Computed values

1. Sr3CeS7 (space group Imm2): r²SCAN+rVV10 net magnetic moment μ 0.00 μ_B/atom
2. LuMoO4 (space group C2/c): Boltzmann equation in r²SCAN (remark: without scattering by spins) κL,max/κL,min at 300 K (r2SCAN, BTE) 1.25, lowest directional κL at 300 K (r2SCAN) 4.84 W/m-K, directionally averaged lattice thermal conductivity κL at 300 K from the r2SCAN phonon BTE 5.51 W/m-K
3. Zr5Sn3O (space group P63/mcm), no spin: r2SCAN E_form -1.14 eV per atom
4. ordered Mg0.25Cd0.5Zn0.25Se (space group I-4): HSE06 phonon thermal conductivity along a at 300 K from the BTE with HSE06 force constants 6.28 W/m-K, κ_lat along the b axis at 300 K from the phonon Boltzmann equation in HSE06 6.28 W/m-K, phonon thermal conductivity along c at 300 K from Boltzmann transport calculations with the HSE06 hybrid functional 5.65 W/m-K, phonon mean-free-path at a normalised accumulated thermal conductivity of 0.5 at 300 K (Peierls–Boltzmann equation, HSE06) 163.4 nm, average isotopically pure lattice thermal conductivity at 300 K (BTE, HSE06) 6.21 W/m-K, four-phonon scattering fraction for heat-carrying phonons at 300 K (BTE, HSE06) 15.8 %
5. HfVF6 (space group Fm-3m), (100) facet: r2SCAN surface energy per unit area 0.47 J m-2
6. CeHf3O8 (space group P1): Boltzmann equation in r²SCAN relative coherence contribution to the lattice thermal conductivity at 300 K (BTE, r2SCAN) 9.30 %, κL,max/κL,min at 300 K (r2SCAN, BTE) 1.23, lowest directional κL at 300 K (r2SCAN, phonon BTE) 4.50 W/m-K, mean phonon Γ/ω (r2SCAN, 300 K) 2.5 %, directionally averaged lattice thermal conductivity κL at 300 K from the r2SCAN phonon BTE 5.05 W/m-K
7. CaRu2Si2 (space group I4/mmm): isotropic Eliashberg theory in r²SCAN superconducting Tc within the isotropic approximation to Eliashberg theory 0.0 K
8. CaNiAs2O7 (space group P-1), temperature: 300: Boltzmann equation in the hybrid HSE06 (remark: without scattering by spins) HSE06 lattice thermal conductivity κ_lat at 300 K, averaged over x, y and z 1.76 W/m-K, lattice thermal conductivity along the least conductive direction at 300 K (BTE, HSE06) 1.47 W/m-K, ratio of maximum to minimum directional lattice thermal conductivity at 300 K from the Boltzmann transport equation with HSE06 1.42
9. Ga7BN8 (space group Cm): r2SCAN maximum thickness-extensional electromechanical coupling k_t² 0.9 %, maximum longitudinal piezoelectric strain coefficient 1.9 pC/N, highest longitudinal piezoelectric stress constant 0.63 C/m2, largest transverse piezoelectric stress coefficient e31,f of a film clamped in plane 0.54 C/m2, g33,max 19.4 mV m/N, highest thin-film figure of merit for energy harvesting (e31,f²/ε) 3.2 GPa
10. Nb3B2 (space group P4/mbm): r2SCAN lowest principal value of ρe-ph at 300 K from r2SCAN with any correction for spin-orbit interaction 6.50 uOhm cm
11. LaAl (space group Cmcm): r²SCAN, for the best-conducting or the mean polarisation (remark: above a zero of ε1 at 0.54 eV that is too damped to count) lowest plasmon energy for the most conductive or the average polarisation 12.10 eV
12. Zn2SnS4 (space group I-42m): PBEsol, with HSE06's band energies acoustic scattering fraction of the p-type resistivity ρac/ρ (nearest 5%) 5 %, momentum scattering time of holes 16 fs, mobility of holes in the c direction for tetragonal, trigonal or hexagonal symmetry 28 cm2/V·s, mobility of holes along the most favourable axis, computed using full matrix elements 28 cm2/V·s, thermopower magnitude at a hole density of 10¹⁸ cm⁻³ from the same model 540 uV/K, valence-band DOS mass m*_DOS based on HSE06 band energies 1.41 m_0
13. ordered Hg0.5Zn0.5O (space group R-3m), bands: hse06, direction: slowest, kelvin: 600, field: 100, length: 50: ensemble Monte Carlo (on r²SCAN's valleys corrected by HSE06) (remark: with imaginary phonons left out) maximum drift velocity of electrons at 600 K, in the slowest direction 0.88 10⁷ cm/s, field at which electrons reach 90% of their maximum velocity at 600 K, in the slowest direction 280 kV/cm, fall of the electrons' velocity between the field of its maximum and twice that field at 600 K, in the slowest direction 15 %, drift velocity of electrons at 100 kV/cm and 600 K, in the slowest direction 0.37 10⁷ cm/s, mean energy of electrons at 100 kV/cm and 600 K, in the slowest direction 0.10 eV, mean velocity of electrons over their first 50 nm at 100 kV/cm and 600 K, in the slowest direction 0.36 10⁷ cm/s
14. AlB2 (space group P6/mmm): phonons alone in r²SCAN, at 300 K electron mean free path λ at 300 K (r2SCAN) 27.3 nm
15. PdSe2 (space group C2/c): r²SCAN+rVV10 modulus of rigidity 33 GPa, tensile modulus 83 GPa
16. ZrW7 (space group Im-3m): the bands' velocities (r²SCAN, with PBEsol's spin-orbit correction) r2SCAN plasma energy including any spin-orbit correction 6.16 eV